Calculated properties

1. SnGe<sub>5</sub>N<sub>8</sub> (space group F-43m), neutral Ge-site vacancy (6-fold site), relative to the pure elements, supercell of 28 atoms: MACE-MPA-0 (machine-learned potential) formation energy E<sub>f</sub> 6.33 eV
2. Sn3Si (space group P-4m2): PBE+D3 N(E) within ~0.4 eV of E<sub>F</sub> 0.063 states/eV per atom
3. AlSc<sub>2</sub>N<sub>3</sub> (space group P4/mmm), C replacing N (next to 2 Al and 4 Sc), site fraction 1/24: r2SCAN meta-GGA a 3.112 Å, c-axis length 13.07 Å, average nearest-neighbor distance at the 6-coordinate dopant site 2.186 Å, change in average atomic volume 0.555 %
4. M'-TaYO<sub>4</sub>, neutral Y-site vacancy, supercell size: 24 atoms: DFT (PBE) total spin moment per cell 3.001 μ_B, maximum atom-resolved spin moment 0.427 μ_B
5. SnTiS<sub>4</sub> (space group P-3m1), Br replacing S (next to 3 Ti), -1.2% biaxial strain in the (0001) plane, 1/16 doping: r²SCANh (remark: doubtful) total spin moment per cell 0.500 μ_B, maximum atom-resolved spin moment 0.125 μ_B
6. HfGeO<sub>4</sub> (1 0 0) (space group Cmmm), slab thickness = 9.8 Å: optB88-vdW calculated VBM–CBM gap 0.38 eV
7. Al<sub>2</sub>In<sub>3</sub>P<sub>5</sub> (1 0 0) (space group I-4m2), slab thickness = 4.0 Å: r2SCAN meta-GGA E<sub>vac</sub> − E<sub>CBM</sub> 3.65 eV
8. WTa (0 1 0) (space group Cmmm), slab thickness = 13.9 Å: r2SCAN meta-GGA WF 4.87 eV
9. InScYN<sub>3</sub> (space group I4mm): PET-OMAD-S (machine-learned potential) formation energy from the elements -1.21 eV per atom
10. Al<sub>3</sub>GaB<sub>2</sub>N<sub>6</sub> (space group Cm), Pb replacing Al (site 3 of 3), site fraction 1/9: DFT-LDA (remark: doubtful: it includes the strain energy of another functional's geometry) energy of substitution 7.66 eV
11. rhombohedral Zn2AsBr (space group R3m), two-dimensional crystal, layer count 3: PBE+D3(BJ) (remark: doubtful) WF 3.93 eV
12. NbTaCN (space group Pm), Bi replacing Nb (site 3 of 3), site fraction 1/6: DFT (PBE) N(E) within ~0.4 eV of E<sub>F</sub> 0.343 states/eV per atom